Computed values

At the DFT (r2SCAN) level, trigonal GaAlPBi [P3m1, no. 156] shows an enthalpy of formation of -0.21 eV per atom.
At the PET-MAD-S 1.6 (machine-learned potential) level, tetragonal KInF$_2$Cl$_2$ [P4/mmm, no. 123] shows an enthalpy of formation of -2.34 eV per atom.
In experiments on Ni2Si (Pnma), the formation enthalpy is -144 kJ/mol (298 K). At the DFT (PBEsol) level, θ-Ni$_2$Si shows an enthalpy of formation of -0.58 eV per atom.
According to DFT (r2SCAN), monoclinic Fe$_5$Rh [C2/m, no. 12] has an enthalpy of formation of -0.11 eV per atom.
At the r2SCAN+rVV10 level, monoclinic Hf$_2$TaVS$_4$Se$_4$ [C2/m, no. 12] shows an enthalpy of formation of -1.35 eV per atom.
According to PET-MAD-S 1.6+D3(BJ) (machine-learned potential), monoclinic Fr$_2$Li$_3$I$_5$ [C2/m, no. 12] has an enthalpy of formation of -1.71 eV per atom.
According to BLYP, hexagonal TiPt$_2$Ga [P6$_3$/mmc, no. 194] has an enthalpy of formation of -0.78 eV per atom.
At the PET-OMat-S (machine-learned potential) level, rhombohedral SiGe$_4$ [R3m, no. 160] shows an enthalpy of formation of 0.02 eV per atom.